Simulation summary

Cs2Sc5S6 (R-3m)
functional: r2SCAN+rVV10
volume per atom: 23.3 Å³/atom

EuGa3Nb12O35F (P1)
functional: DFT (r2SCAN)
volume per atom: 12.1 Å³/atom

Tl2ThI6 (C2/c)
functional: hybrid DFT (HSE06)
computed electronic band gap: 2.91 eV

RhIr3Si2 (P-4m2), (111) surface plane
functional: DFT (r2SCAN)
workfunction: 5.21 eV

Cs2MgS2 (Ibam)
functional: r2SCAN+rVV10
area-averaged γ of the equilibrium crystal shape (ECS): 0.34 J m⁻²
surface area fraction of the dominant form on the equilibrium crystal shape: 31 %
ECS flatness: 1.17
elongation of the equilibrium morphology: 1.78
particle sphericity from the Wulff construction: 0.88
5 nm particle formation energy: -1.455 eV per atom

wurtz-stannite Cu2CdSiSe4
functional: DFT (r2SCAN)
formation energy E_f of the most favorable swap defect between two different elements: 0.34 eV

SmGaN (P4/nmm)
functional: DFT (r2SCAN)
bulk modulus: 124 GPa

orthorhombic DyAlO3, (001) surface plane
functional: DFT (r2SCAN)
E_surf: 1.88 J m⁻²

KNaB2Te2O10 (Pna21)
functional: DFT (r2SCAN)
G-modulus: 87 GPa
Young's modulus (Y): 208 GPa

Ba3SrO4 (R-3m)
functional: DFT (r2SCAN)
bulk modulus: 79 GPa

HfGaAlGe (I-4m2), (110) surface plane
functional: DFT (r2SCAN)
E_surf: 1.03 J m⁻²

Cd(OH)F (P212121), (010) surface plane, against: Si
functional: band alignment (HSE06, as a correction to r2SCAN)
remark: edges about 1.0 eV higher on a face of like energy
HSE06 conduction-band discontinuity Ec − Ec(Si): -0.03 eV
VBO relative to Si (HSE06, positive for a VBM below that of Si): 2.69 eV
minimum band offset relative to silicon (HSE06): -0.03 eV

Ta4MnAl7 (R-3m)
functional: DFT (r2SCAN)
G-modulus: 125 GPa
Young's modulus (Y): 300 GPa

KCo20As6 (P-3m1)
functional: DFT (r2SCAN)
G-modulus: 36 GPa
Young's modulus (Y): 98 GPa

BSb (F-43m)
functional: r2SCAN+rVV10
theoretical density: 6.14 g cm⁻³
energy above the convex hull of competing phases: 299 meV atom⁻¹
cohesive energy: 4.25 eV per atom

TaMo2N (P4/nmm)
functional: DFT (r2SCAN)
magnetic moment: 0.00 μB per atom

fcc La (Fm-3m)
functional: DFT (r2SCAN)
area-averaged γ of the equilibrium crystal shape (ECS): 0.74 J m⁻²
ECS flatness: 1
elongation of the equilibrium morphology: 1
particle sphericity from the Wulff construction: 0.96
5 nm particle formation energy: 0.224 eV per atom

NaBiS2 (R-3m)
functional: r2SCAN+rVV10
bulk modulus: 47 GPa

Cd2TeS (Pmc21), temperature: 300
functional: DFT (r2SCAN)
lattice contribution to the c-axis thermal conductivity at 300 K from Boltzmann transport theory at the r2SCAN level: 3.26 W/(m K)

BaSr2AlO4F (I4/mcm)
functional: DFT (r2SCAN)
computed electronic band gap: 5.18 eV

SrSi4O9 (Ama2)
functional: hybrid DFT (HSE06)
computed direct band gap: 6.66 eV

CaTa2O6 (Pbcn)
functional: r2SCAN, of the electrons alone, at long wavelengths
optical birefringence: 0.098
optical index n: 2.013

Al2VTe4 (R-3m)
functional: r2SCAN+rVV10
highest magnetic moment on any atom: 2.53 Bohr magnetons
saturation magnetization: 0.00 T
energetic preference for ferromagnetism over the lowest-lying alternative ordering: -12 meV per magnetic atom

Ti3AsS3 (P63/m)
functional: DFT (r2SCAN)
G-modulus: 44 GPa
Young's modulus (Y): 109 GPa